DFT results

Within PET-OMAD-S (machine-learned potential), the tantalum molybdenum nitride TaMo3N4 in #12 is found to have a volume of 10.0 Å³/atom.
Within PET-OMat-S (machine-learned potential), the magnesium cobalt fluoride MgCoF4 in #65 is found to have a VRH shear modulus G of 36.57 GPa, an aggregate Young's modulus Y (VRH) of 97.34 GPa, a Voigt-Reuss-Hill Poisson ratio ν_VRH of 0.331, an isotropic aggregate V_P of 6.208 km/s, a polycrystalline transverse sound velocity of 3.121 km/s and a Debye temperature from elastic constants of 458.5 K.
Within vdW-DF2, a 2D form of hafnium tantalum telluride HfTaTe4 (biaxially strained in plane by +1%) is found to have an E_vac − E_F of 4.68 eV.
Within GGA-PBEsol, Sr2PbTiO6 in P4/mmm is found to have a volume of 13.5 Å³/atom.